the reaction Ir(Me-amd)(CO)2* + O* → Ir(CO)2* + CH3NC(CH3)(O)NCH3* on Ir(111) precovered with 7.4 O per nm², 1.61 nm² cell, Me-amd: N,N'-dimethylacetamidinate by rev-vdW-DF2 (remark: this method missed its lab check on clean surfaces' barriers; the barrier may be too high, as the path starts above the reactants' lowest state; a lower path may have been missed; only an estimate, as no saddle converged) → activation barrier from reactants adsorbed at infinite separation 2.22 eV